Q: What does HSE06 give for Sn on Mo's site in 2H-MoSe2 (P63/mmc)?
A: The distance between Sn and its nearest neighbor Se in the +1 charge state is 2.64 Å, the magnitude of the Sn displacement from its lattice site for defect charge +1 is 0.07 Å, the distance between Sn and its nearest neighbor Se in the 0 charge state is 2.63 Å, the magnitude of the Sn displacement from its lattice site for defect charge 0 is 0.06 Å, the distance between Sn and its nearest neighbor Se in the -1 charge state is 2.61 Å and the magnitude of the Sn displacement from its lattice site for defect charge -1 is 0.10 Å.